Compound  Space group  Case  Method  Result
HfNi<sub>2</sub>BaO<sub>6</sub>  Pmna  -  r2SCAN+U  ΔH<sub>f</sub> -2.3 eV/atom
Ga<sub>2</sub>Ru<sub>3</sub>Cr  P-3m1  -  r²SCAN  maximum local magnetic moment 2.52 μ_B; magnetization 0.24 T; magnitude of the spin polarization at the Fermi level 32 %; min(E<sub>non</sub>-FM) − E<sub>FM</sub> 7 meV per magnetic atom
Cr<sub>2</sub>AgNa<sub>2</sub>O<sub>8</sub>  C2/m  -  r2SCAN+U  bulk modulus K 47 GPa
Fe<sub>2</sub>LaGeC  Cmcm  double counting: fixed, bands: r2scan, kelvin: 600  r2SCAN+DMFT at 600 K with a fixed double counting, paramagnetic  paramagnetic DMFT band gap 0.0 eV; largest persistent on-site moment along one axis in the paramagnetic DMFT solution 0.77 μ_B; maximum DMFT instantaneous local moment √⟨m_z²⟩ 1.94 μ_B